- HfCuSn [Pnma]: SevenNet-0 (machine-learned potential) K_0 109 GPa